Simulation summary

formula	space group	case	method	remark	ionization potential [eV]
AgLaOSe (100) surface	P4/nmm	6.1 Å slab	HISS	-	4.2
GaIn4NAs4 (100) surface	I-4	4.5 Å slab	DFT (PBEsol)	-	4.7
Rb4HfTe4 (rubidium hafnium telluride)	I-42m	(110) slab, 5.2 Å slab	DFT (PBEsol)	-	4.0
HfSiO4	I41/amd	(110) surface, 9.3 Å film	DFT-LDA	-	8.2
KZn4P3 (potassium zinc phosphide)	R-3m	(11-20) slab, 6.0 Å slab	DFT (r2SCAN)	-	4.4
Cs2PdS2 (cesium palladium sulfide)	Immm	(010) slab, 18.4 Å slab	HSE12s	-	4.4
BaSO4 (100) surface	Pnma	8.8 Å slab	vdW-DF3-opt1	-	6.1
Ga6Te5Se	-	Hg substituting for Ga (site 2 of 6) in a sheet, 1 in 18	DFT (r2SCAN)	doubtful	5.2
Ni2Ge3O8	C2/m	(110) surface, 9.8 Å film	hybrid DFT (HSE06)	-	7.7
HfSnS4 (hafnium tin sulfide)	-	substitutional phosphorus on the sulfur site (P_S) (next to 1 Hf and 2 Sn) in a sheet, 6.25% P doping	DFT (PBEsol)	doubtful	6.5
BaSrCrO4 (barium strontium chromium oxide)	P21/m	(010) slab, 11.5 Å slab	hybrid DFT (HSE06)	-	4.8
Al2Ga3As2Sb3 (100) surface	I-4m2	4.2 Å slab	DFT (r2SCAN)	doubtful: the cells may differ in a second way, such as a distortion that only some of them made, so their differences needn't come from the stated change	5.1